Simulation summary

[r2SCAN+rVV10] KBaCoH₆ in No. 216, V_H⁰, 36-atom cell: net μ_spin per cell = 1 μB, largest local spin magnetic moment μ_spin = 0.588 μB
[DFT (r2SCAN)] Sr₄HfO₆ in No. 167, V_Hf⁰, 44-atom cell: net μ_spin per cell = 4 μB, largest local spin magnetic moment μ_spin = 0.545 μB
[HSE06+D3(BJ)] In3AlSe6 in Cm, Sn substituting for In (4-fold site), 1 in 12 (remark: doubtful): net μ_spin per cell = 0.000 μB, largest local spin magnetic moment μ_spin = 0.000 μB
[DFT (PBEsol)] ordered Mg₀.₅Cd₀.₅Se₀.₂₅Te₀.₇₅ in No. 160, Cd-site vanadium (next to 4 Te), 1 in 8 (remark: doubtful: the moment doesn't fit the electron count, so bands are partly filled on this k-mesh): net μ_spin per cell = 2.841 μB, largest local spin magnetic moment μ_spin = 2.432 μB
[DFT (LDA)] MnSe₂O₅ in No. 15, V_Mn⁰, 32-atom cell: net μ_spin per cell = 13 μB, largest local spin magnetic moment μ_spin = 4.729 μB
[DFT (PBEsol)] La₂YLuO₆ in No. 146, V_La⁰ (site 1 of 2), 30-atom cell: net μ_spin per cell = 2.986 μB, largest local spin magnetic moment μ_spin = 0.371 μB
[r2SCAN+rVV10] AgAlSiSe₄ in No. 82, Mn_Ag, 1 in 5: net μ_spin per cell = 4 μB, largest local spin magnetic moment μ_spin = 3.951 μB
[DFT (LDA)] KNa₂SbCl₆ in No. 146, Clᵢ⁰, 30-atom cell (remark: doubtful): net μ_spin per cell = 0.490 μB, largest local spin magnetic moment μ_spin = 0.086 μB
[r2SCAN+rVV10] barium hexafluorostannate in No. 225, Cuᵢ⁰, 32-atom cell: net μ_spin per cell = 1 μB, largest local spin magnetic moment μ_spin = 0.310 μB
[r2SCAN+D4] K₂BaThS₄ in No. 10, Sb_S (next to 2 Ba, 3 K and 1 Th), 1 in 16: net μ_spin per cell = 1 μB, largest local spin magnetic moment μ_spin = 0.543 μB
[r2SCAN+rVV10] Mn₂CoAl in No. 216, In_Al, 1 in 8: net μ_spin per cell = 64 μB, largest local spin magnetic moment μ_spin = 3.655 μB
[DFT (PBEsol)] zircon-type scandium vanadate in No. 141, Ca_V, 1 in 8: net μ_spin per cell = 3 μB, largest local spin magnetic moment μ_spin = 0.666 μB
[DFT (PBEsol)] FrAg₃S₂ in No. 164, Cl_S, 1 in 12: net μ_spin per cell = 1 μB, largest local spin magnetic moment μ_spin = 0.167 μB
[DFT (LDA)] zirconium molybdate in No. 164, Zn_Mo, 25% Zn (remark: doubtful: the moment doesn't fit the electron count, so bands are partly filled on this k-mesh): net μ_spin per cell = 2.492 μB, largest local spin magnetic moment μ_spin = 0.609 μB
[DFT (LDA)] Ba2H3I in P-3m1, neutral F interstitial, 24-atom cell: net μ_spin per cell = 0.990 μB, largest local spin magnetic moment μ_spin = 0.366 μB
[DFT (r2SCAN)] UV₂O₆ in No. 162, Vac_O⁰, 27-atom cell: net μ_spin per cell = 14 μB, largest local spin magnetic moment μ_spin = 1.723 μB